{"compound": "zinc-blende InP", "space_group": "F-43m", "system": "(110) surface, 8.4 Å film", "method": "PBEsol+D3", "remark": "doubtful: it includes the strain energy of another functional's geometry", "surface energy [J/m²]": 0.81, "expt.": "surface energy = 0.86 J/m² ((110) face, fracture surface energy)"}
{"compound": "ordered MoS0.5Se1.5", "space_group": "P3m1, trigonal", "system": "neutral Mo vacancy (V(Mo)) (next to 3 S and 3 Se), 24-atom supercell, elemental reference states", "method": "PET-OMat-S (machine-learned potential)", "remark": "doubtful: it includes the strain energy of another functional's geometry", "defect formation energy [eV]": 5.25}